Simulation summary

At the HSE06-D3(BJ)//r2SCAN+rVV10 level, the reaction O-H* + MoCl5 → O-MoCl4* + HCl at a full inhibitor layer of butanethiol (bound by BuSH + OH* → C4H9S* + H2O; 5.8 per nm²) on (0001)-oriented hexagonal La2O3 with a hydroxyl-terminated surface carrying 10.0 OH sites per nm² (1.20 nm² cell) (remark: not checked against measurements; from a constrained structure, not a true saddle; its electronic state is in doubt; the slab has a lower form; the surface has many forms, and lower ones may exist) shows a ΔE‡ (from the adsorbed state) of 4.09 eV.
According to ωB97M-V//r2SCAN+rVV10, the reaction C2H5O* + H2 → EtOH + H* at a full inhibitor layer of ethanol (bound by EtOH + OH* → C2H5O* + H2O; 4.5 per nm²) on hydroxylated monoclinic ZrO2(-111), with 4.5 bridging OH per nm² (1.33 nm² cell) (remark: r2SCAN+rVV10 missed its lab check on layers' densities and losses) has a ΔE‡ (from the adsorbed state) of 1.54 eV, a ΔE‡ relative to the separated reactants of 1.39 eV, an energy of the adsorbed products relative to the separated reactants of 0.84 eV, an energy of the separated products relative to the separated reactants of 2.07 eV and a desorption energy of the gaseous by-product of 1.22 eV.
According to RPBE//r2SCAN+rVV10, the reaction Si(OH)(OtBu)3 → Si(OtBu)3* + OH* (Si(OH)(OtBu)3 = tris(tert-butoxy)(hydroxy)silane) on bare Cu(111) slab (1.48 nm² cell) (remark: r2SCAN+rVV10 missed its lab check on barriers) has a ΔE‡ (from the adsorbed state) of 2.53 eV and a ΔE‡ relative to the separated reactants of 3.32 eV.
At the HSE06-D3(BJ)//r2SCAN+rVV10 level, the reaction Ru(cymene)(chd·H)* + H2 → Ru(chd·H)(H2)* + cymene (with the co-reactant's H-H bond parted) on amorphous HfO2 with 6.7 OH per nm², carrying the product of O-H* + Ru(cymene)(chd) → O-Ru(cymene)(chd·H)* (1.19 nm² cell) (remark: not checked against measurements; a lower path may exist; a structure isn't fully relaxed; crowded by its periodic images; one patch of a glass that a learned potential made; the saddle may be that of another motion) shows a ΔE‡ (from the adsorbed state) of 1.29 eV and a ΔE‡ relative to the separated reactants of 1.14 eV.